Relaxed structures from a DFT study of As substituting for Si at the coincidence interface of Si-terminated CoSi2(111) with bcc Ta(110)

They can include metastable forms and reference structures, such as a clean host or a free molecule. Learned potentials proposed many of the starting structures, and made any amorphous part.

A periodic cell (AsCo40Si79Ta64), relaxed in r2SCAN with the first 46 atoms held:
184
Lattice="-7.5171 6.51 0 -11.2757 -6.51 0 -0.9638 0.3663 21.6601" pbc="T T T"
Co -14.222 -3.535 0.444
Co -8.584 -0.28 0.444
Si -12.315 -4.67 0.644
Si -6.677 -1.415 0.644
Si -8.768 -4.629 0.677
Si -3.13 -1.374 0.677
Si -12.531 1.862 0.696
Si -6.893 5.117 0.696
Si -10.67 -1.389 0.8
Si -14.338 -1.29 0.833
Si -5.032 1.866 0.8
Si -8.7 1.965 0.833
Ta -9.664 -2.753 18.799
Ta -4.026 0.502 18.799
Ta -12.078 1.443 18.819
Ta -6.44 4.698 18.819
Ta -12.563 -4.245 18.931
Ta -6.924 -0.99 18.931
Ta -17.401 0.978 18.903
Ta -14.606 2.638 18.903
Ta -11.763 4.233 18.903
Ta -8.968 5.893 18.903
Ta -15.198 -3.142 18.991
Ta -12.2 -1.425 18.959
Ta -14.822 -0.315 18.952
Ta -9.559 0.113 18.991
Ta -6.562 1.83 18.959
Ta -9.183 2.94 18.952
Si -11.538 -5.493 20.914
Si -13.61 -2.161 20.919
Si -5.9 -2.238 20.914
Si -7.972 1.094 20.919
Si -15.421 1.192 20.938
Si -9.783 4.447 20.938
Si -9.727 -1.806 21.067
Si -11.273 0.977 21.098
Si -4.089 1.449 21.067
Si -5.635 4.232 21.098
Co -11.519 -3.186 21.329
Co -5.881 0.069 21.329
Co -7.893 -3.146 21.434
Co -13.409 0.112 21.387
Co -2.255 0.109 21.434
Co -7.771 3.367 21.387
Co -17.198 -0.037 21.517
Co -11.56 3.218 21.517
Si -10.671 -3.491 2.182
Si -6.949 -3.496 2.169
Si -16.325 -0.261 2.223
Si -12.575 -0.23 2.23
Si -5.034 -0.235 2.181
Si -1.312 -0.24 2.168
Si -10.69 2.994 2.223
Si -6.938 3.025 2.231
Si -14.587 -3.436 2.57
Si -8.952 -0.181 2.569
Co -8.83 -4.579 2.946
Co -12.615 -4.518 2.867
Co -6.978 -1.262 2.864
Co -3.193 -1.323 2.944
Co -12.608 1.933 2.958
Co -6.97 5.19 2.957
Co -10.784 -1.353 3.068
Co -14.461 -1.265 3.116
Co -5.145 1.903 3.067
Co -8.827 1.99 3.117
Si -10.731 -5.659 3.707
Si -5.094 -2.405 3.704
Si -8.828 -2.421 3.759
Si -3.19 0.833 3.759
Si -14.472 0.891 3.823
Si -8.835 4.147 3.817
Si -5.128 4.146 3.849
Si -12.616 -2.391 3.899
Si -10.768 0.889 3.856
Si -6.978 0.865 3.893
Si -12.606 -4.568 5.214
Si -6.966 -1.315 5.21
Si -8.816 -4.59 5.254
Si -3.182 -1.34 5.252
Si -12.626 1.914 5.289
Si -5.116 1.973 5.35
Si -6.989 5.173 5.284
Si -14.484 -1.294 5.401
Si -10.759 -1.286 5.35
Si -8.854 1.958 5.4
Co -10.757 -5.69 5.993
Co -8.799 -2.353 6.043
Co -5.118 -2.441 5.988
Co -3.164 0.9 6.045
Co -8.855 4.128 6.144
Co -12.607 -2.44 6.246
Co -6.967 0.815 6.235
Co -14.491 0.876 6.154
Co -10.753 0.873 6.165
Co -5.109 4.138 6.152
Si -10.633 -3.522 6.548
Si -5.003 -0.276 6.547
Si -14.55 -3.467 6.93
Si -7.004 -3.47 6.882
Si -16.409 -0.174 6.882
Si -12.633 -0.205 6.944
Si -8.917 -0.219 6.915
Si -1.357 -0.223 6.87
Si -6.991 3.05 6.923
Si -10.771 3.068 6.884
Si -10.879 -5.664 8.284
Si -5.242 -2.402 8.277
Si -8.913 -2.312 8.315
Si -3.222 0.917 8.293
Si -10.811 0.928 8.437
Si -7.308 0.944 8.435
Si -14.563 0.952 8.418
Si -8.925 4.2 8.409
Si -5.169 4.239 8.403
Si -12.898 -2.281 8.468
Co -10.996 -3.422 8.677
Co -5.351 -0.166 8.677
Co -10.857 3.208 9.248
Co -12.649 -0.187 9.341
Co -16.499 -0.032 9.261
Co -7.017 3.074 9.288
Co -14.654 -3.388 9.427
Co -7.133 -3.442 9.387
Co -1.491 -0.198 9.397
Co -9.029 -0.153 9.457
Si -9.272 -4.305 9.683
Si -10.82 -1.532 9.715
Si -3.623 -1.074 9.672
As -5.178 1.727 9.772
Si -12.637 1.987 9.836
Si -6.991 5.229 9.842
Si -12.57 -4.43 9.863
Si -6.936 -1.176 9.861
Si -14.642 -1.091 9.866
Si -8.994 2.159 9.866
Ta -10.984 -3.446 11.793
Ta -8.346 -1.912 11.822
Ta -5.348 -0.218 11.808
Ta -18.869 0.235 11.825
Ta -2.674 1.354 11.848
Ta -13.241 3.486 11.829
Ta -13.619 -2.337 11.854
Ta -16.291 -1.053 11.883
Ta -13.454 0.54 11.873
Ta -7.999 0.899 11.868
Ta -10.658 2.204 11.873
Ta -7.819 3.791 11.883
Ta -10.882 -0.576 11.979
Ta -15.976 1.741 11.958
Ta -5.246 2.689 12.016
Ta -10.341 4.999 11.958
Ta -12.493 -4.306 14.197
Ta -9.68 -2.68 14.215
Ta -12.278 -1.466 14.239
Ta -6.86 -1.057 14.194
Ta -14.856 -0.246 14.25
Ta -4.042 0.575 14.219
Ta -17.44 0.973 14.218
Ta -12.037 1.379 14.241
Ta -6.646 1.784 14.25
Ta -14.606 2.62 14.233
Ta -9.223 3.006 14.249
Ta -11.805 4.226 14.217
Ta -6.4 4.634 14.245
Ta -8.966 5.879 14.232
Ta -15.062 -3.08 14.268
Ta -9.434 0.167 14.257
Ta -11.113 -3.5 16.527
Ta -8.263 -1.864 16.544
Ta -5.474 -0.246 16.528
Ta -18.837 0.171 16.535
Ta -2.624 1.391 16.544
Ta -16.022 1.8 16.539
Ta -13.2 3.428 16.533
Ta -10.385 5.056 16.539
Ta -13.681 -2.279 16.591
Ta -16.253 -1.049 16.565
Ta -10.862 -0.652 16.567
Ta -13.453 0.558 16.551
Ta -8.044 0.975 16.591
Ta -10.616 2.207 16.563
Ta -5.224 2.603 16.571
Ta -7.817 3.812 16.552

A periodic cell (AsCo40Si79Ta64), relaxed in r2SCAN with the first 46 atoms held:
184
Lattice="-7.5171 6.51 0 -11.2757 -6.51 0 -0.9638 0.3663 21.6601" pbc="T T T"
Co -14.222 -3.535 0.444
Co -8.584 -0.28 0.444
Si -12.315 -4.67 0.644
Si -6.677 -1.415 0.644
Si -8.768 -4.629 0.677
Si -3.13 -1.374 0.677
Si -12.531 1.862 0.696
Si -6.893 5.117 0.696
Si -10.67 -1.389 0.8
Si -14.338 -1.29 0.833
Si -5.032 1.866 0.8
Si -8.7 1.965 0.833
Ta -9.664 -2.753 18.799
Ta -4.026 0.502 18.799
Ta -12.078 1.443 18.819
Ta -6.44 4.698 18.819
Ta -12.563 -4.245 18.931
Ta -6.924 -0.99 18.931
Ta -17.401 0.978 18.903
Ta -14.606 2.638 18.903
Ta -11.763 4.233 18.903
Ta -8.968 5.893 18.903
Ta -15.198 -3.142 18.991
Ta -12.2 -1.425 18.959
Ta -14.822 -0.315 18.952
Ta -9.559 0.113 18.991
Ta -6.562 1.83 18.959
Ta -9.183 2.94 18.952
Si -11.538 -5.493 20.914
Si -13.61 -2.161 20.919
Si -5.9 -2.238 20.914
Si -7.972 1.094 20.919
Si -15.421 1.192 20.938
Si -9.783 4.447 20.938
Si -9.727 -1.806 21.067
Si -11.273 0.977 21.098
Si -4.089 1.449 21.067
Si -5.635 4.232 21.098
Co -11.519 -3.186 21.329
Co -5.881 0.069 21.329
Co -7.893 -3.146 21.434
Co -13.409 0.112 21.387
Co -2.255 0.109 21.434
Co -7.771 3.367 21.387
Co -17.198 -0.037 21.517
Co -11.56 3.218 21.517
Si -10.669 -3.488 2.181
Si -6.946 -3.494 2.169
Si -16.324 -0.259 2.222
Si -12.574 -0.229 2.231
Si -5.033 -0.236 2.18
Si -1.313 -0.239 2.168
Si -10.687 2.994 2.224
Si -6.938 3.023 2.229
Si -14.59 -3.434 2.568
Si -8.95 -0.181 2.57
Co -8.826 -4.575 2.942
Co -12.618 -4.512 2.862
Co -6.976 -1.261 2.868
Co -3.193 -1.323 2.944
Co -12.604 1.935 2.959
Co -6.969 5.189 2.951
Co -10.782 -1.351 3.07
Co -14.461 -1.263 3.117
Co -5.146 1.901 3.066
Co -8.824 1.988 3.119
Si -10.731 -5.657 3.687
Si -5.093 -2.403 3.709
Si -8.826 -2.418 3.764
Si -3.188 0.835 3.758
Si -14.469 0.894 3.82
Si -8.833 4.147 3.813
Si -5.128 4.145 3.845
Si -12.614 -2.386 3.899
Si -10.765 0.89 3.86
Si -6.977 0.866 3.902
Si -12.602 -4.563 5.207
Si -8.809 -4.584 5.25
Si -6.966 -1.309 5.217
Si -3.18 -1.335 5.251
Si -12.625 1.92 5.289
Si -5.114 1.966 5.347
Si -6.986 5.169 5.279
Si -14.482 -1.293 5.4
Si -10.753 -1.279 5.356
Si -8.849 1.954 5.403
Co -10.75 -5.69 5.96
Co -5.12 -2.433 5.995
Co -3.155 0.903 6.044
Co -8.798 -2.348 6.051
Co -8.854 4.129 6.137
Co -5.106 4.125 6.145
Co -12.601 -2.432 6.249
Co -14.488 0.879 6.15
Co -10.75 0.879 6.171
Co -6.965 0.819 6.253
Si -10.635 -3.528 6.543
Si -4.991 -0.265 6.551
Si -14.536 -3.469 6.917
Si -7.005 -3.469 6.885
Si -16.409 -0.188 6.86
Si -12.632 -0.2 6.947
Si -8.908 -0.206 6.937
Si -1.358 -0.215 6.871
Si -10.778 3.069 6.884
Si -6.992 3.056 6.935
Si -10.865 -5.614 8.219
Si -5.244 -2.403 8.284
Si -8.906 -2.303 8.323
Si -3.275 0.948 8.313
Si -10.812 0.932 8.442
Si -14.565 0.952 8.415
Si -8.971 4.195 8.376
Si -5.131 4.157 8.388
Si -12.901 -2.279 8.473
Si -7.261 0.98 8.476
Co -10.989 -3.404 8.675
Co -5.356 -0.158 8.679
Co -16.488 -0.052 9.2
Co -12.652 -0.184 9.348
Co -7.006 3.079 9.319
Co -10.867 3.218 9.262
Co -14.657 -3.403 9.45
Co -7.136 -3.442 9.393
Co -1.5 -0.18 9.357
Co -9.021 -0.131 9.456
Si -9.267 -4.316 9.675
Si -10.812 -1.516 9.714
Si -3.633 -1.049 9.687
Si -5.178 1.732 9.719
Si -12.642 1.988 9.838
Si -12.564 -4.428 9.851
Si -6.933 -1.169 9.859
Si -14.648 -1.093 9.861
Si -8.996 2.178 9.868
As -6.994 5.255 9.932
Ta -10.989 -3.448 11.785
Ta -8.346 -1.905 11.82
Ta -5.345 -0.19 11.791
Ta -2.71 1.358 11.819
Ta -13.236 3.497 11.823
Ta -13.621 -2.331 11.85
Ta -16.27 -1.04 11.906
Ta -18.918 0.261 11.89
Ta -13.46 0.547 11.874
Ta -7.985 0.902 11.853
Ta -10.657 2.196 11.874
Ta -7.822 3.751 11.919
Ta -10.886 -0.576 11.982
Ta -15.988 1.749 11.963
Ta -5.233 2.682 11.986
Ta -10.344 4.985 11.964
Ta -12.502 -4.305 14.196
Ta -9.684 -2.676 14.215
Ta -12.28 -1.466 14.241
Ta -6.863 -1.052 14.194
Ta -4.046 0.576 14.217
Ta -17.444 0.98 14.233
Ta -12.039 1.378 14.241
Ta -6.642 1.784 14.242
Ta -14.607 2.627 14.229
Ta -11.81 4.227 14.217
Ta -8.975 5.872 14.244
Ta -15.066 -3.085 14.259
Ta -14.857 -0.247 14.251
Ta -9.432 0.164 14.259
Ta -9.226 2.996 14.259
Ta -6.398 4.633 14.252
Ta -11.114 -3.5 16.529
Ta -8.264 -1.864 16.544
Ta -5.478 -0.244 16.527
Ta -18.841 0.172 16.539
Ta -2.627 1.392 16.545
Ta -16.024 1.802 16.54
Ta -13.202 3.429 16.533
Ta -10.387 5.056 16.54
Ta -13.681 -2.281 16.589
Ta -16.253 -1.049 16.566
Ta -10.863 -0.653 16.568
Ta -13.454 0.557 16.551
Ta -8.045 0.973 16.591
Ta -10.618 2.204 16.564
Ta -5.224 2.603 16.569
Ta -7.816 3.809 16.557

A periodic cell (AsCo40Si79Ta64), relaxed in r2SCAN with the first 46 atoms held:
184
Lattice="-7.5171 6.51 0 -11.2757 -6.51 0 -0.9638 0.3663 21.6601" pbc="T T T"
Co -14.222 -3.535 0.444
Co -8.584 -0.28 0.444
Si -12.315 -4.67 0.644
Si -6.677 -1.415 0.644
Si -8.768 -4.629 0.677
Si -3.13 -1.374 0.677
Si -12.531 1.862 0.696
Si -6.893 5.117 0.696
Si -10.67 -1.389 0.8
Si -14.338 -1.29 0.833
Si -5.032 1.866 0.8
Si -8.7 1.965 0.833
Ta -9.664 -2.753 18.799
Ta -4.026 0.502 18.799
Ta -12.078 1.443 18.819
Ta -6.44 4.698 18.819
Ta -12.563 -4.245 18.931
Ta -6.924 -0.99 18.931
Ta -17.401 0.978 18.903
Ta -14.606 2.638 18.903
Ta -11.763 4.233 18.903
Ta -8.968 5.893 18.903
Ta -15.198 -3.142 18.991
Ta -12.2 -1.425 18.959
Ta -14.822 -0.315 18.952
Ta -9.559 0.113 18.991
Ta -6.562 1.83 18.959
Ta -9.183 2.94 18.952
Si -11.538 -5.493 20.914
Si -13.61 -2.161 20.919
Si -5.9 -2.238 20.914
Si -7.972 1.094 20.919
Si -15.421 1.192 20.938
Si -9.783 4.447 20.938
Si -9.727 -1.806 21.067
Si -11.273 0.977 21.098
Si -4.089 1.449 21.067
Si -5.635 4.232 21.098
Co -11.519 -3.186 21.329
Co -5.881 0.069 21.329
Co -7.893 -3.146 21.434
Co -13.409 0.112 21.387
Co -2.255 0.109 21.434
Co -7.771 3.367 21.387
Co -17.198 -0.037 21.517
Co -11.56 3.218 21.517
Si -10.67 -3.49 2.181
Si -6.948 -3.497 2.168
Si -16.325 -0.262 2.223
Si -12.576 -0.228 2.23
Si -5.032 -0.233 2.18
Si -1.31 -0.239 2.169
Si -10.689 2.996 2.222
Si -6.938 3.026 2.231
Si -14.586 -3.431 2.57
Si -8.953 -0.178 2.569
Co -8.829 -4.581 2.943
Co -12.613 -4.515 2.866
Co -6.978 -1.259 2.857
Co -3.19 -1.32 2.944
Co -12.606 1.935 2.96
Co -6.969 5.191 2.959
Co -10.786 -1.351 3.067
Co -14.462 -1.262 3.12
Co -5.143 1.906 3.066
Co -8.828 1.993 3.116
Si -10.73 -5.658 3.709
Si -8.825 -2.42 3.746
Si -5.092 -2.401 3.698
Si -3.188 0.838 3.76
Si -14.47 0.893 3.826
Si -8.833 4.149 3.822
Si -12.617 -2.387 3.902
Si -10.766 0.89 3.859
Si -6.977 0.868 3.887
Si -5.127 4.148 3.857
Si -12.603 -4.566 5.213
Si -6.963 -1.311 5.202
Si -8.816 -4.593 5.252
Si -10.757 -1.281 5.35
Si -3.172 -1.329 5.252
Si -12.622 1.918 5.29
Si -5.113 1.978 5.349
Si -6.988 5.178 5.287
Si -14.487 -1.291 5.407
Si -8.852 1.96 5.397
Co -10.756 -5.689 5.997
Co -8.797 -2.354 6.021
Co -5.109 -2.429 5.979
Co -3.159 0.91 6.047
Co -12.607 -2.438 6.249
Co -6.968 0.817 6.223
Co -14.489 0.883 6.159
Co -10.747 0.874 6.171
Co -8.851 4.133 6.152
Co -5.112 4.138 6.166
Si -10.632 -3.517 6.541
Si -4.994 -0.256 6.544
Si -14.55 -3.463 6.933
Si -7.001 -3.459 6.874
Si -16.408 -0.18 6.891
Si -12.632 -0.203 6.947
Si -8.9 -0.218 6.921
Si -1.367 -0.215 6.882
Si -10.761 3.064 6.881
Si -6.99 3.061 6.931
Si -5.186 -2.434 8.24
Si -10.881 -5.669 8.285
Si -8.951 -2.342 8.266
Si -3.279 0.94 8.313
Si -10.807 0.923 8.443
Si -14.566 0.953 8.423
Si -7.254 1.018 8.417
Si -8.926 4.201 8.419
Si -5.173 4.188 8.436
Si -12.907 -2.284 8.473
Co -11.005 -3.426 8.671
Co -5.356 -0.181 8.67
Co -12.649 -0.188 9.342
Co -16.501 -0.04 9.259
Co -7.009 3.071 9.341
Co -10.854 3.202 9.263
Co -14.669 -3.408 9.446
Co -7.135 -3.44 9.361
Co -1.501 -0.193 9.388
Co -9.012 -0.149 9.42
Si -9.273 -4.31 9.68
Si -10.813 -1.528 9.706
Si -3.619 -1.062 9.678
Si -5.18 1.722 9.71
Si -12.641 1.984 9.841
Si -7.002 5.24 9.838
Si -12.577 -4.432 9.857
Si -14.644 -1.096 9.862
Si -8.997 2.149 9.867
As -6.912 -1.161 9.963
Ta -10.992 -3.451 11.787
Ta -13.623 -2.349 11.845
Ta -5.329 -0.186 11.827
Ta -18.878 0.235 11.825
Ta -2.706 1.347 11.821
Ta -8.363 -1.917 11.872
Ta -16.298 -1.059 11.873
Ta -13.455 0.53 11.877
Ta -7.998 0.927 11.876
Ta -10.664 2.198 11.879
Ta -13.234 3.46 11.856
Ta -7.821 3.793 11.874
Ta -10.878 -0.585 11.979
Ta -15.983 1.735 11.961
Ta -5.248 2.673 11.978
Ta -10.343 4.986 11.963
Ta -12.501 -4.309 14.19
Ta -9.689 -2.685 14.227
Ta -12.284 -1.471 14.238
Ta -6.862 -1.055 14.21
Ta -14.862 -0.255 14.249
Ta -4.04 0.576 14.225
Ta -17.447 0.967 14.217
Ta -12.04 1.373 14.245
Ta -6.641 1.788 14.248
Ta -14.61 2.613 14.24
Ta -11.802 4.222 14.23
Ta -6.4 4.632 14.242
Ta -8.966 5.875 14.231
Ta -15.068 -3.087 14.253
Ta -9.435 0.165 14.264
Ta -9.221 3.004 14.25
Ta -11.117 -3.502 16.529
Ta -5.476 -0.247 16.532
Ta -18.838 0.17 16.533
Ta -2.624 1.391 16.545
Ta -16.025 1.797 16.54
Ta -13.202 3.424 16.538
Ta -10.384 5.053 16.54
Ta -13.684 -2.281 16.588
Ta -8.265 -1.866 16.55
Ta -16.254 -1.052 16.563
Ta -10.865 -0.653 16.568
Ta -13.456 0.554 16.552
Ta -8.045 0.974 16.593
Ta -10.616 2.204 16.565
Ta -5.224 2.602 16.567
Ta -7.815 3.81 16.551

A periodic cell (AsCo40Si79Ta64), relaxed in r2SCAN with the first 46 atoms held:
184
Lattice="-7.5171 6.51 0 -11.2757 -6.51 0 -0.9638 0.3663 21.6601" pbc="T T T"
Co -14.222 -3.535 0.444
Co -8.584 -0.28 0.444
Si -12.315 -4.67 0.644
Si -6.677 -1.415 0.644
Si -8.768 -4.629 0.677
Si -3.13 -1.374 0.677
Si -12.531 1.862 0.696
Si -6.893 5.117 0.696
Si -10.67 -1.389 0.8
Si -14.338 -1.29 0.833
Si -5.032 1.866 0.8
Si -8.7 1.965 0.833
Ta -9.664 -2.753 18.799
Ta -4.026 0.502 18.799
Ta -12.078 1.443 18.819
Ta -6.44 4.698 18.819
Ta -12.563 -4.245 18.931
Ta -6.924 -0.99 18.931
Ta -17.401 0.978 18.903
Ta -14.606 2.638 18.903
Ta -11.763 4.233 18.903
Ta -8.968 5.893 18.903
Ta -15.198 -3.142 18.991
Ta -12.2 -1.425 18.959
Ta -14.822 -0.315 18.952
Ta -9.559 0.113 18.991
Ta -6.562 1.83 18.959
Ta -9.183 2.94 18.952
Si -11.538 -5.493 20.914
Si -13.61 -2.161 20.919
Si -5.9 -2.238 20.914
Si -7.972 1.094 20.919
Si -15.421 1.192 20.938
Si -9.783 4.447 20.938
Si -9.727 -1.806 21.067
Si -11.273 0.977 21.098
Si -4.089 1.449 21.067
Si -5.635 4.232 21.098
Co -11.519 -3.186 21.329
Co -5.881 0.069 21.329
Co -7.893 -3.146 21.434
Co -13.409 0.112 21.387
Co -2.255 0.109 21.434
Co -7.771 3.367 21.387
Co -17.198 -0.037 21.517
Co -11.56 3.218 21.517
Si -10.671 -3.491 2.181
Si -6.95 -3.495 2.169
Si -16.325 -0.26 2.223
Si -12.576 -0.228 2.23
Si -5.034 -0.234 2.181
Si -1.312 -0.24 2.169
Si -10.691 2.996 2.223
Si -6.938 3.026 2.231
Si -14.587 -3.434 2.57
Si -8.953 -0.181 2.568
Co -8.83 -4.578 2.946
Co -12.615 -4.517 2.868
Co -6.98 -1.261 2.863
Co -3.194 -1.322 2.946
Co -12.609 1.936 2.96
Co -6.968 5.192 2.956
Co -10.785 -1.353 3.066
Co -14.461 -1.264 3.118
Co -5.145 1.905 3.067
Co -8.827 1.99 3.114
Si -10.731 -5.658 3.707
Si -5.096 -2.401 3.705
Si -8.829 -2.42 3.76
Si -3.19 0.836 3.761
Si -14.472 0.892 3.823
Si -8.834 4.149 3.81
Si -12.615 -2.389 3.9
Si -10.768 0.89 3.853
Si -6.979 0.867 3.889
Si -5.127 4.148 3.855
Si -12.606 -4.567 5.216
Si -6.972 -1.308 5.209
Si -8.819 -4.593 5.253
Si -3.18 -1.334 5.254
Si -12.627 1.918 5.29
Si -5.119 1.974 5.349
Si -6.984 5.177 5.283
Si -14.488 -1.292 5.402
Si -10.756 -1.283 5.351
Si -8.855 1.956 5.396
Co -10.758 -5.689 5.995
Co -8.801 -2.35 6.044
Co -5.125 -2.43 5.992
Co -3.166 0.903 6.05
Co -8.846 4.129 6.132
Co -12.605 -2.436 6.246
Co -6.977 0.82 6.23
Co -14.493 0.874 6.155
Co -10.752 0.874 6.158
Co -5.112 4.137 6.163
Si -10.634 -3.52 6.549
Si -5.006 -0.262 6.546
Si -14.546 -3.453 6.919
Si -7.019 -3.478 6.869
Si -16.411 -0.183 6.891
Si -12.631 -0.202 6.944
Si -8.911 -0.21 6.929
Si -1.365 -0.218 6.876
Si -6.987 3.045 6.931
Si -10.77 3.069 6.861
Si -10.872 -5.665 8.281
Si -5.28 -2.444 8.265
Si -8.91 -2.315 8.316
Si -3.262 0.983 8.302
Si -14.561 0.948 8.421
Si -10.807 0.925 8.427
Si -8.871 4.172 8.38
Si -5.167 4.185 8.434
Si -12.897 -2.283 8.471
Si -7.252 0.959 8.459
Co -10.992 -3.421 8.678
Co -5.347 -0.18 8.684
Co -10.845 3.189 9.193
Co -12.645 -0.183 9.342
Co -16.496 -0.044 9.261
Co -6.999 3.059 9.333
Co -7.136 -3.451 9.401
Co -14.657 -3.407 9.448
Co -1.469 -0.192 9.358
Co -9.019 -0.149 9.442
Si -9.273 -4.313 9.685
Si -10.813 -1.527 9.713
As -3.605 -1.071 9.723
Si -5.181 1.73 9.704
Si -12.625 1.995 9.845
Si -6.991 5.231 9.841
Si -12.565 -4.431 9.862
Si -6.942 -1.176 9.862
Si -14.638 -1.095 9.862
Si -9 2.159 9.859
Ta -10.982 -3.446 11.793
Ta -13.615 -2.339 11.848
Ta -8.354 -1.907 11.823
Ta -5.364 -0.188 11.8
Ta -18.868 0.231 11.83
Ta -7.984 0.91 11.848
Ta -2.68 1.373 11.849
Ta -16.29 -1.062 11.877
Ta -13.454 0.541 11.872
Ta -10.661 2.207 11.88
Ta -13.263 3.481 11.851
Ta -7.811 3.791 11.88
Ta -10.881 -0.571 11.976
Ta -15.979 1.733 11.962
Ta -5.23 2.664 11.976
Ta -10.332 4.989 11.998
Ta -12.494 -4.303 14.198
Ta -9.682 -2.677 14.215
Ta -12.277 -1.466 14.239
Ta -6.865 -1.049 14.194
Ta -14.857 -0.252 14.248
Ta -4.041 0.574 14.219
Ta -17.44 0.97 14.219
Ta -12.037 1.377 14.243
Ta -6.64 1.785 14.235
Ta -14.61 2.618 14.236
Ta -9.219 3.003 14.249
Ta -11.808 4.225 14.231
Ta -6.393 4.629 14.242
Ta -8.956 5.876 14.244
Ta -15.063 -3.089 14.254
Ta -9.431 0.169 14.255
Ta -11.113 -3.499 16.527
Ta -8.263 -1.864 16.543
Ta -5.475 -0.245 16.528
Ta -18.836 0.172 16.535
Ta -2.624 1.391 16.545
Ta -16.023 1.799 16.539
Ta -13.2 3.426 16.536
Ta -10.384 5.054 16.543
Ta -13.681 -2.28 16.589
Ta -16.252 -1.052 16.562
Ta -10.862 -0.652 16.567
Ta -13.453 0.555 16.552
Ta -8.042 0.974 16.588
Ta -10.614 2.205 16.564
Ta -5.222 2.601 16.566
Ta -7.813 3.809 16.551
